Calculated properties

HISS predicts that osmium incorporated on the zirconium sublattice in monoclinic zirconium dioxide (net spin moment: 2 μB for charge 0, 1 μB for charge -1) has a mass-weighted displacement ΔQ between the charge states (0/-1) of 1.47 amu^½ Å and a largest displacement of an atom between the charge states (0/-1) of 0.15 Å.
r2SCAN+rVV10 predicts that an isolated slab of 6 cation layers cleaved from bulk α-Al₂O₃ (corundum, R3̄c) along the (112̄0) plane (hkl for a 4.8 × 4.8 × 13.0 Å cell, ε_biax = -2%, bare) (remark: not checked against measurements) has a spacing between cation layers 1 and 2 (counted from the surface, mean of both faces) of 2.558 Å, a spacing between cation layers 2 and 3 (counted from the surface, mean of both faces) of 2.417 Å and a spacing between cation layers 3 and 4 (counted from the surface, mean of both faces) of 2.400 Å.